wurtzite ZnO in P63mc, Ag on Zn's site next to interstitial H; HSE06; (+/0) defect level above the top of the valence band: 0.59 eV; (+/0) defect level below the bottom of the conduction band: 1.94 eV
thallium copper thorium selenide TlCuThSe₃ in #63, vacant selenium site (VSe), 8f lattice site located at 0, 0.37, 0.57; HSE06 (remark: further charges may be stable); (2+/+) defect level above the top of the valence band: 1.16 eV; (2+/+) defect level below the bottom of the conduction band: 1.10 eV; (+/0) defect level above the top of the valence band: 1.36 eV; (+/0) defect level below the bottom of the conduction band: 0.90 eV; (0/2-) defect level above the top of the valence band: 2.10 eV; (0/2-) defect level below the bottom of the conduction band: 0.16 eV
bixbyite Dy₂O₃, interstitial chromium atom (Crᵢ); DD-RSH-CAM (remark: further charges may be stable); emission linewidth at 300 K for hole capture by the +2 charge state: 0.89 eV
Ag1.467Cu0.533ZnSnS4 in I-42m, random alloy; r2SCAN; ΔEf: -0.5 eV atom⁻¹
K2PdP2 in Cmcm, (110) surface, ending in K over P; r2SCAN+rVV10; γ_surf: 0.4 J m-2
cubic diamond (C), substitutional oxygen impurity paired with a substitutional sulfur impurity (OC–SC); r2SCAN (remark: O_C–S_C(0) has rearranged away from the named sites); (+/0) defect level above the top of the valence band: 1.23 eV
barium yttrium fluoride BaYF₅ in #15, (110) facet, top layer F, then Ba; r2SCAN; γ_surf: 0.6 J m-2
silver molybdenum oxide Ag₂Mo₂O₇ in #2, vacant oxygen site (VO), Wyckoff position 2i (0.17, 0.05, 0.67); r2SCAN with HSE06 band edges (remark: further charges may be stable); N_unpaired (q = +2): 0.00; N_unpaired (q = +1): 1
pabstite (BaSnSi₃O₉), chromium incorporated on the tin sublattice (CrSn); r2SCAN with HSE06 band edges; ZPL of the conduction-band-to-defect transition (initial charge state 0): 3.18 eV; relaxation energy for electron capture in charge state 0: 0.99 eV; mean phonon energy ħω for electron capture at q = 0: 99 meV; Huang–Rhys factor S (lower bound, electron capture, q = 0): 9.9; configuration-coordinate crossing-point barrier for electron capture by the 0 charge state: 1.22 eV; emission peak energy for radiative electron capture in charge state 0: 2.19 eV
Bi10O12(SeO4)3 in C2, interstitial H; r2SCAN with HSE06 band edges; (+/-) defect level above the top of the valence band: 1.83 eV; (+/-) defect level below the bottom of the conduction band: 2.07 eV
Ca₃Al₂Si₃O₁₂ in #230, nitrogen incorporated on the oxygen sublattice (NO); r2SCAN with HSE06 band edges; N_unpaired (q = +2): 1; N_unpaired (q = +1): 2; N_unpaired (q = 0): 1; N_unpaired (q = -1): 0.00
CaP₂O₆ in #9, vacant oxygen site (VO), crystallographic site 4a located at 0.16, 0.22, 0.65; HSE06 (remark: further charges may be stable); (2+/0) defect level above the top of the valence band: 2.96 eV; (2+/0) defect level below the bottom of the conduction band: 4.73 eV